Calculated properties

* MoSeTe on MoTeSe: HSE06 with r2SCAN's spin-orbit shift calculated lower sheet's gap 1.59 eV, calculated upper sheet's gap 1.59 eV
* vertical GeI2/MoSi2N4 heterostructure of monolayers: HSE06 with r2SCAN's spin-orbit shift calculated lower sheet's gap 2.40 eV, calculated upper sheet's gap 2.66 eV